crystal; symmetry; functional; result
Na4PbGe2Te6; C2; r²SCAN+rVV10; energy separation between the two highest valence bands 0.30 eV
Rb3PbNp2O9; P-3m1; r²SCAN shifted to the HSE06 gap; "long-wavelength refractive index 2.58; ε_inf 6.64; refractive index at 589 nm 3.70; Δn (long-wavelength limit) 0.041; birefringence Δn at 589 nm 0.052; direct-transition absorption onset at α = 1 × 10⁴ cm⁻¹ 1.13 eV"
Sc6C2NS3; C2/m; DFT (r2SCAN); resistivity–mean free path product along the worst axis 30.3 ×10⁻¹⁶ Ω m²
LaPt7Sb2P2; I4/mmm; DFT (r2SCAN); volume per atom 19.7 Å3/atom
BiCdSe2I; C2/m; r²SCAN+rVV10; formation enthalpy -0.58 eV atom⁻¹
SnGeSe2; P21/m; r²SCAN+rVV10; "electron effective mass parallel to the layers 0.30 m0; me* (DOS) 0.70 m0; effective conduction band density of states (300 K) 1.5e+19 per cm³; spacing of the two lowest CBs 0.50 eV; effective mass of a hole (m*h) 0.37 m0; in-plane hole effective mass 0.31 m0"
SrAcZn2; Fm-3m; DFT (r2SCAN); "average net Bader charge per Sr atom 1.24 e; average net Bader charge per Ac atom 1.24 e; average net Bader charge per Zn atom -1.24 e"
YFe2B2C; I4/mmm; DFT (r2SCAN); formation enthalpy -0.37 eV atom⁻¹
Sc3Mg2Cu2; Cmmm; DFT (r2SCAN); "elastic stiffness constant C44 8.6 GPa; elastic stiffness constant C55 49.5 GPa; elastic stiffness constant C66 43.8 GPa"
Ac2BiHO; I-4m2; DFT (r2SCAN); "R at λ = 450 nm 36 %; R at λ = 550 nm 40 %; R at λ = 633 nm 36 %; R at λ = 650 nm 36 %"
La2Nb2N5; C2/m; DFT (r2SCAN); "interband imaginary permittivity ε″ at 0.5 eV 0.00; interband imaginary permittivity ε″ at 0.75 eV 0.46; interband imaginary permittivity ε″ at 1 eV 4.2; interband imaginary permittivity ε″ at 1.25 eV 8.5; interband imaginary permittivity ε″ at 1.5 eV 4.3; interband imaginary permittivity ε″ at 2 eV 3.4"
Sr3CoTi2O9; P-3m1; r²SCAN+U; "Co 3d orbital occupancy per atom 6.9; Co 3d-band center vs. VBM (occupied states) -3.92 eV; Ti 3d orbital occupancy per atom 2.0; Ti 3d-band center vs. VBM (occupied states) -3.43 eV; O 2p orbital occupancy per atom 5.1; O 2p-band center vs. VBM (occupied states) -2.38 eV"
LaY2ScTe4; P2/m; r²SCAN+rVV10; "plasma energy ħω_p 4.79 eV; root-mean-square Fermi velocity 6.23 ×10⁵ m/s; resistivity–mean free path product (ρλ) 14.1 ×10⁻¹⁶ Ω m²; ħω_p,min 4.76 eV; maximum plasma frequency 4.83 eV; resistivity–mean free path product along the best axis 13.7 ×10⁻¹⁶ Ω m²"
NaBiTe2; R-3m; r²SCAN+rVV10; "Vzz(Na) -0.095 ×10²¹ V/m²; asymmetry parameter η of the Na EFG tensor 0.00; magnitude of e²qQ/h at the Na site 0.238 MHz; position of the highest-frequency peak in the sodium NQR spectrum 0.119 MHz; Vzz(Bi) 2.83 ×10²¹ V/m²; asymmetry parameter η of the Bi EFG tensor 0.00"
Na2Sn(BO3)2; R-3; DFT (r2SCAN); "⟨V_Bader⟩(Na) 8.1 Å³; ⟨V_Bader⟩(Sn) 9.7 Å³; ⟨V_Bader⟩(B) 1.6 Å³; ⟨V_Bader⟩(O) 14.9 Å³"
CaIrZnAl; C2/m; DFT (r2SCAN); resistivity–mean free path product along the worst axis 50.8 ×10⁻¹⁶ Ω m²
Rb2(HTe)(SeH); Pm; r²SCAN+rVV10; "convex hull distance ΔE_hull 43 meV per atom; atomisation energy per atom 2.65 eV atom⁻¹; density 3.39 g/cm3; formation energy per atom including spin-orbit coupling -0.720 eV atom⁻¹"
Sr3In2Sn2; Immm; DFT (r2SCAN); "σ_abs/V for a small spherical nanoparticle in water at λ = 400–700 nm 12 μm²/μm³; σ_abs/V for a small spherical nanoparticle in water at λ = 700–1350 nm 4.7 μm²/μm³"
Ba2GaN; Pnma; r²SCAN+rVV10; "barium 5d density of states at the Fermi energy per eV per barium atom 0.34; gallium 4s density of states at the Fermi energy per eV per gallium atom 0.013; gallium 4p density of states at the Fermi energy per eV per gallium atom 0.53; nitrogen 2p density of states at the Fermi energy per eV per nitrogen atom 0.15"
MgCdSeS; P3m1; r²SCAN+rVV10; "Vzz(Se) 8.12 ×10²¹ V/m²; asymmetry parameter η of the Se EFG tensor 0.00; Vzz(S) -3.71 ×10²¹ V/m²; asymmetry parameter η of the S EFG tensor 0.00; magnitude of e²qQ/h at the S site 6.23 MHz; position of the highest-frequency peak in the sulfur NQR spectrum 3.12 MHz"
Ca2PbGeCl8; P2/m; r²SCAN+rVV10; "electron mass parallel to the b-axis 0.35 m0; electron effective mass at 10° from the c axis 1.0 m0; me* at 10° from the (100) plane normal 8.0 m0"
Sr2IrGa; R3m; r²SCAN+rVV10; "Ir 5d orbital occupancy per atom 8.4; mean energy of the filled iridium 5d states measured from the Fermi level -2.42 eV; Ga 4s orbital occupancy per atom 1.5; mean energy of the filled gallium 4s states measured from the Fermi level -6.83 eV; Ga 4p orbital occupancy per atom 2.5; mean energy of the filled gallium 4p states measured from the Fermi level -2.92 eV"
monoclinic lithium metastannate; C2/c; r²SCAN shifted to the HSE06 gap; "refractive index n for 589 nm light polarised normal to (001) 1.82; refractive index for 589 nm light polarised parallel to the a-axis 1.85; n (E ∥ b, λ = 589 nm) 1.85"
MgIn3Ga2; C2/m; DFT (r2SCAN); "plasma energy ħω_p 6.03 eV; root-mean-square Fermi velocity 9.34 ×10⁵ m/s; resistivity–mean free path product (ρλ) 13.4 ×10⁻¹⁶ Ω m²; ħω_p,min 5.45 eV; maximum plasma frequency 6.41 eV; resistivity–mean free path product along the best axis 12.1 ×10⁻¹⁶ Ω m²"